Simulation summary

ScSbTe3, sheet / PBE+D3(BJ) (remark: doubtful) / EA: 3.4 eV